Simulation summary

crystal  symmetry  system  functional  remark  result
MgIrGe  P-62m, #189  (10-10) facet, film 22.8 angstroms in thickness  DFT-PBEsol  -  surface energy 1.73 J/m²
SrAuAg  Pnma, #62  (110) facet, film 7.9 angstroms in thickness  DFT-PBEsol  -  density of states within about 0.2 eV of the Fermi level 0.444 states/eV per atom
CsTiSeS₂  P-1, #2  (100) facet, film 10.8 angstroms in thickness  HSEsol+SOC  -  calculated smallest direct gap 1.905 eV
CsRbGeCl3Br  Amm2  -  DFT-HSE06  -  formation energy -1.52 eV per atom
Ti2C  P-62m  -  DFT-r2SCAN  -  volume 11.6 Å³ per atom
Hf2PdSi2  Immm  -  SevenNet-l3i5 (machine-learned potential)  -  bulk modulus 165 GPa
Ca₃Au₄Zn₂In₂  P-3m1, #164  -  r²SCAN+SOC  -  density of states within about 0.4 eV of the Fermi level 0.465 states/eV per atom
Ru7Rh2Ni  P3m1  -  DFT-r2SCAN  -  lattice constant a 2.695 Å; lattice constant c 21.14 Å
Na₂Li₂RuO₄  C2/m, #12  -  r²SCAN+rVV10  not the ground state  calculated widest gap near the Fermi level 0.754 eV; calculated gap between filled and empty levels 0.754 eV
RhNi₂Al₃  P4/mmm, #123  (101) facet, film 13.8 angstroms in thickness  DFT-HSE06  doubtful: it includes the strain energy of another functional's geometry  surface energy 2.35 J/m²
Zr3As2  Pnma  (100) surface, 10.5 Å film  WC  doubtful: it includes the strain energy of another functional's geometry  surface energy 1.66 J/m²
BaEuFe₂O₅  P4/mmm, #123  point defect Oᵢ×, 36 atoms per supercell  DFT-PBEsol  not the ground state  density of states within about 0.4 eV of the Fermi level 1.078 states/eV per atom; spin polarisation near the Fermi level 41.14 %; net spin moment of the cell 51.62 μB; largest spin moment on one atom 6.321 μB
SnPt₃Se₈  P-3m1, #164  point defect V_Se× (site 1 of 4), 36 atoms per supercell, pure elements as reference  SCAN+rVV10  doubtful: it includes the strain energy of another functional's geometry  formation energy 2.21 eV
Nd2Al2SiGe3  P3m1  -  DFT-PBEsol  -  density of states within about 0.4 eV of the Fermi level 1.623 states/eV per atom; spin polarisation near the Fermi level 83.36 %; largest spin moment on one atom 3.293 μB; energy of mixing from NdAlSi2 and NdAlGe2 in the P-3m1 structure -5.441 meV/atom
MgCu₃Zn₂  -  slab model of the (10-10) surface, film thickness ~11 Å  SG4  -  density of states within about 0.2 eV of the Fermi level 0.365 states/eV per atom
Rh₂Ni  P-3m1, #164  (10-10) facet, film 6.8 angstroms in thickness  DFT-PBEsol  -  work function 4.95 eV
Hf₄FeGa  P4/mcc, #124  (110) facet, film 9.0 angstroms in thickness  DFT-PBEsol  -  density of states within about 0.2 eV of the Fermi level 0.904 states/eV per atom
BaSr2Cu  R3m  Ca substituting for Sr (site 2 of 2), 1 in 14  DFT-PBEsol  -  substitution energy 0.02 eV
PdAu₂Ag₅  Pbam, #55  -  DFT-PBEsol  -  formation energy -0.07 eV per atom
La₄AlSbSe₂  P2/m, #10  -  DFT-r2SCAN  -  density of states within about 0.4 eV of the Fermi level 0.503 states/eV per atom
strontium tungsten oxide  Cmc2₁, #36  -  DFT-HSE06  -  calculated band gap 3.62 eV
IrCo₂Ga  F-43m, #216  -  OFR2  -  net magnetic moment 0.87 μB per atom
filled β-Mn-type Mo₃Pd₂N  -  (001) facet, film 5.1 angstroms in thickness  DFT-HSE06  doubtful: it includes the strain energy of another functional's geometry  surface energy 2.80 J/m²
Ba3Rh  Cmcm  (100) surface, 10.6 Å film  AM05  doubtful: it includes the strain energy of another functional's geometry  surface energy 0.78 J/m²
MgZrN₂  I4₁/amd, #141  (101) facet, film 16.0 angstroms in thickness  r²SCAN+SOC  -  electron affinity 2.91 eV
NaH3Co2Mo2O10  C2/m  Ga substituting for Co, 1 in 4  WC  -  net spin moment of the cell 8 μB; largest spin moment on one atom 2.435 μB
Ta₄CrFe₃  P4/mmm, #123  point defect V_Ta× (next to 8 Fe), 32 atoms per supercell, pure elements as reference  DFT-PBEsol  -  formation energy 2.79 eV
YCo₂P₂  P4/nmm, #129  point defect Zn_Co (4-fold site), 1 in every 16 substituted  DFT-HSE06  doubtful: the cells may be in different spin or electronic states, so their differences needn't come from the stated change  density of states within about 0.4 eV of the Fermi level 0.211 states/eV per atom; spin polarisation near the Fermi level 2.42 %; net spin moment of the cell 10.17 μB; largest spin moment on one atom 1.629 μB
VAu  P4/nmm  neutral Au vacancy, 32-atom cell  DFT-r2SCAN  -  mean outward shift of the defect site's first shell of neighbours -0.088 Å; largest shift of a host atom 0.179 Å
L11 PdAg  -  point defect V_Pd×, 32 atoms per supercell  DFT-r2SCAN  -  mean outward shift of the defect site's first shell of neighbours -0.024 Å; largest shift of a host atom 0.046 Å
Pd₈InGa₂  Immm, #71  (001) facet, film 18.2 angstroms in thickness  mBEEF  -  density of states within about 0.2 eV of the Fermi level 0.404 states/eV per atom
MAX-phase Ti₂GaC  -  vanadium atom occupying a gallium lattice site, 1 in every 8 substituted  DFT-HSE06  doubtful: it includes the strain energy of another functional's geometry  substitution energy 1.82 eV